DFT results

otherwise clean Si(001)-2×1, strained by +1.5% in its plane, reaction SiH3* → SiH2* + H* (decomposition of an adsorbed fragment; the group's H moves to a surface Si atom that is three or more bonds from its site, and its Si atom bonds to a surface Si atom that is two bonds from its site) at the two atoms of one dimer (Si-SiH3 and Si-H), 2.44 nm² cell by transition-state theory on HSE06-D3(BJ)//r²SCAN+rVV10 (remark: r2SCAN+rVV10 missed its lab check on barriers; a bare dimer is flat rather than buckled in some state; a lower path may exist; a spin crossing wasn't calculated; on this stretched face a flat dimer may be lower) -> log₁₀ of the first-order rate constant for barrier crossing at 400 °C, in s⁻¹ 5.6, log₁₀ of the first-order rate constant for barrier crossing at 600 °C, in s⁻¹ 7.2, log₁₀ of the first-order rate constant for barrier crossing at 800 °C, in s⁻¹ 8.2, log₁₀ of the first-order rate constant for barrier crossing at 1000 °C, in s⁻¹ 8.9
clean Si0.5Ge0.5(001)-2×1, strained to the lattice of Si (−2.0%), reaction SiH4(g) → SiH3* + H* (dissociative adsorption) at the two atoms of one dimer (bare Si and bare Si), 2.36 nm² cell by transition-state theory on rev-vdW-DF2//r²SCAN+rVV10 (remark: r2SCAN+rVV10 missed its lab check on barriers; one random arrangement of the alloy) -> log10 k_ads→TS (k in s⁻¹) at 800 °C 10.1, log10 k_ads→TS (k in s⁻¹) at 1000 °C 10.5
hydroxylated α-cristobalite SiO2(101) with 4.9 single silanols per nm², reaction O-SiH2I* + O3 → O-SiHI(OOOH)* (oxidant's insertion; following O-H* + SiH2I2 → O-SiH2I* + HI; the grafted Si is bonded to one O of the surface), surface cell area 1.63 nm² by transition-state theory on r²SCAN+rVV10 (remark: not checked against measurements; one determinant describes ozone poorly) -> log10 k_ads→TS (k in s⁻¹) at 300 °C 10.9, log10 k_ads→TS (k in s⁻¹) at 400 °C 11.1
Ru(0001) with 4.0 Br per nm² on its terrace, etch step *RuBr + *Br → RuBr2(g) (the Ru is an adatom, and takes Br from the terrace), 1.01 nm² cell by transition-state theory on r²SCAN+rVV10 (remark: not checked against measurements; a higher saddle may lie on the way; the products lie above the transition state) -> log10 of the barrier-crossing rate constant in s⁻¹ at 25 °C 4.1, log10 of the barrier-crossing rate constant in s⁻¹ at 250 °C 7.6, log10 of the barrier-crossing rate constant in s⁻¹ at 600 °C 9.5